Simulation summary

## melt-quenched amorphous InGaZnO₄ (quench rate 270 K/ps), O atom (bonded to 1 In, 1 Ga and 1 Zn; 2.80 Å from the defect) at an O vacancy holding two H (charge +2; as one H on metal and a hydroxyl; the missing O was bonded to 2 Ga and 1 Zn; nearest metals Ga at 1.8 Å, Zn at 1.9 Å, Ga at 2.4 Å, In at 2.8 Å and Zn at 3.6 Å)
LAK on r²SCAN geometries results
remark: such values missed their lab check; a learned potential made the glass; includes a lasting rearrangement of the glass
¹⁷O quadrupole coupling C_Q (eQV_zz/h): 4.52 MHz

## amorphous In-Ga-Zn-O (In:Ga:Zn = 3:1:1), O atom (of a hydroxyl; neighbours In at 2.18 Å (which has 6 O), In at 2.30 Å (6 O), In at 2.42 Å (5 O); H at 0.972 Å; 0.97 Å from the defect) at interstitial H (charge -1; as a hydroxyl; nearest metals In at 2.7 Å, In at 2.8 Å, In at 2.9 Å, In at 3.0 Å and Zn at 3.1 Å)
HSE06 on r²SCAN geometries results
remark: such values missed their lab check; a learned potential made the glass; metals trap two of the electrons, and in HSE06 such forms are almost never as stable as charge +1; includes a lasting rearrangement of the glass
¹⁷O quadrupole coupling C_Q (eQV_zz/h): -6.75 MHz
asymmetry parameter η of the electric field gradient tensor: 0.27

## amorphous ternary oxide containing indium and gallium in a mole ratio of 1 to 2, O atom (bonded to 3 Ga; 3.10 Å from the defect) at an O vacancy (charge +2; the missing O was bonded to 1 In and 2 Ga; nearest metals Ga at 1.7 Å, Ga at 1.9 Å, In at 2.2 Å, In at 3.2 Å and Ga at 3.5 Å)
HSE06 on r²SCAN geometries results
remark: such values missed their lab check; a learned potential made the glass
¹⁷O quadrupole coupling C_Q (eQV_zz/h): 6.03 MHz

## amorphous In-Ga-Zn-O (In:Ga:Zn = 1:1:4), O atom (bonded to 2 In, 1 Ga and 1 Zn; to 1 In, 2 Ga and 1 Zn without the defect; 1.42 Å from the defect) at an O vacancy (charge +2; the missing O was bonded to 2 In, 1 Ga and 1 Zn; nearest metals In at 1.9 Å, Zn at 2.0 Å, Ga at 2.4 Å, In at 2.6 Å and Zn at 3.2 Å)
LAK on r²SCAN geometries results
remark: such values missed their lab check; a learned potential made the glass; the sign means little, as η is near 1
¹⁷O quadrupole coupling C_Q (eQV_zz/h): -1.96 MHz

## amorphous ternary oxide containing indium and zinc in a mole ratio of 5 to 1, O atom (bonded to 3 In and 1 Zn; 2.72 Å from the defect) at an O vacancy holding two H (charge +2; as one H on metal and a hydroxyl; the missing O was bonded to 4 In and 1 Zn; nearest metals Zn at 2.0 Å, In at 2.3 Å, In at 2.6 Å, In at 2.7 Å and In at 2.8 Å)
r²SCAN results
remark: such values missed their lab check; a learned potential made the glass
¹⁷O quadrupole coupling C_Q (eQV_zz/h): 1.12 MHz
asymmetry parameter η of the electric field gradient tensor: 0.16

## amorphous In-Ga-Zn oxide (In:Ga:Zn = 2:1:1), O atom (bonded to 2 In and 1 Ga at 2.02 to 2.06 Å), defect-free, quenched sample 7
LAK on r²SCAN geometries results
remark: such values missed their lab check; a learned potential made the glass
¹⁷O quadrupole coupling C_Q (eQV_zz/h): 5.26 MHz

## amorphous In-Ga-Zn-O (In:Ga:Zn = 4:1:1), O atom (bonded to 1 In and 2 Ga; 3.57 Å from the defect) at an O vacancy holding one H (charge -1; as H on metal; the missing O was bonded to 3 In and 1 Ga; nearest metals In at 2.2 Å, In at 2.2 Å, Ga at 2.6 Å, In at 2.9 Å and In at 3.0 Å)
r²SCAN results
remark: such values missed their lab check; a learned potential made the glass; metals trap two of the electrons, and in HSE06 such forms are almost never as stable as charge +1; includes a lasting rearrangement of the glass
¹⁷O quadrupole coupling C_Q (eQV_zz/h): 5.36 MHz
asymmetry parameter η of the electric field gradient tensor: 0.39

## amorphous In-Ga-Zn oxide (In:Ga:Zn = 1:1:2), O atom (bonded to 2 In and 2 Zn at 1.94 to 2.24 Å), defect-free, quenched sample 5
r²SCAN with semicore states results
remark: such values missed their lab check; a learned potential made the glass
¹⁷O quadrupole coupling C_Q (eQV_zz/h): 3.02 MHz